First-principles data

* SiO₂(101) (α-cristobalite, 4.9 single silanols/nm²), band of the symmetric Si-O stretch of O bonded to two Si (mixed with the motion of the slab's own bonds; skeletal bend at Si bonded to C and three O; one mode per cell) at the reacting site after the step O-H* + SiPh(OMe)3 → O-SiPh(OMe)2* + MeOH, 1.6 nm² cell: PBEsol (remark: not checked against measurements; the product may have lower forms; less sure, as it couples to atoms that were held; rough, from few k-points) absolute IR intensity A per cell (E ∥ surface, both directions summed) 100 km/mol